First-principles data

surface step MoO₂Br₂* + B* → MoO₂Br* + BBr* on an Mo(110) slab carrying 23.2 preadsorbed B atoms per nm², 1.12 nm² surface supercell / optB88-vdW//rev-vdW-DF2 (remark: the same calculation in rev-vdW-DF2 missed its lab check on clean surfaces' barriers; only an estimate, as no saddle converged) / activation barrier with respect to the separately adsorbed reactants: 0.01 eV
α-quartz silica, point defect Zr_Si, charge -1, spin 1/2, about C2 symmetry, nucleus: O with 1 Si at 1.58 Å and 1 Zr at 2.02 Å, 2.02 Å from the atom with the most spin, mean of 2 alike / hybrid DFT (HSE06) (remark: a lower, rearranged state exists) / Fermi contact hyperfine coupling a_iso of ¹⁷O: -0.40 MHz / anisotropic ¹⁷O hyperfine coupling constant b (A∥ = a + 2b): -4.02 MHz / ¹⁷O quadrupole coupling constant: -2.56 MHz / η_EFG: 0.27 / spin density integrated over the atom's Voronoi cell: 0.048 electrons / integrated p spin density inside the atomic PAW sphere: 0.011 electrons
the reaction Al(C2H5)(Cp)* → Al(Cp)* + C2H5* on Al/Ni-terminated NiAl(110) / RPBE//rev-vdW-DF2 (remark: this method puts whole depositions too far uphill) / reaction energy at infinite separation of the adsorbed species: -0.32 eV
cubic gallium arsenide, point defect V_As, charge +2, spin 1/2, about C3v symmetry, nucleus: Ga with 3 As at 2.41 to 2.42 Å, with the most spin, mean of 3 alike / PBEsol on HSE06 geometries (remark: this charge is never the stable one; the isotropic part lacks core polarization) / Fermi contact term for ⁶⁹Ga: 80.5 MHz / axial hyperfine coupling constant b of ⁶⁹Ga (with A∥ = a + 2b): 30.9 MHz
molybdenum disilicide [I4/mmm, No. 139], free-standing [100] nanowire (d = 0.56 nm), 6 atoms per unit cell, composition Mo₂Si₄ / DFT (r2SCAN) / broken-bond fraction of the ideal bulk-truncated structure (bulk bonds ≤ 3.13 Å): 47 % / fraction of atoms with CN < CN_bulk in the ideal bulk-truncated structure: 100 %
alpha-TeO2 [P41212], Ta on Te's site / hybrid DFT (HSE06) (remark: this method missed its lab check) / max. stable charge state q: 1 e / lowest thermodynamically stable charge state: -1 e
m-hafnium oxide, point defect Taᵢ, net charge -1 e / DFT (r2SCAN) / Hf Bader charge (one atom, 4.9 Å from the defect center): 2.62 e
gas-phase ion-pair process e⁻ + ZnH(SH) → ZnH⁺ + SH⁻ + e⁻ / ωB97M-V//ωB97X-D3(BJ) (remark: not checked against measurements) / thermodynamic threshold (T = 0 K): 9.23 eV